According to r²SCAN+rVV10 with HSE06 band edges, the α-Al(111)/hexagonal Li$_3$P(0001) interface (remark: this method failed a lab check: a barrier's change between two metals on one substrate) has an electron barrier of 0.150 eV and a hole barrier of 1.13 eV.
According to r²SCAN with HSE06 band edges, Ca5Si3 on Si(110) has an electron barrier of 0.598 eV and a hole barrier of 0.521 eV.
According to r²SCAN+rVV10 with HSE06 band edges, the cubic HfRu(110)/cubic CdF$_2$(111) interface, coincidence cell 2 (remark: this method failed a lab check: a barrier's change between two metals on one substrate) has an electron barrier of -0.0672 eV and a hole barrier of 5.29 eV.
At the r²SCAN+rVV10 with HSE06 band edges level, Pt(001) on SrO-ended SrTiO$_3$(001) shows an electron barrier of 1.33 eV.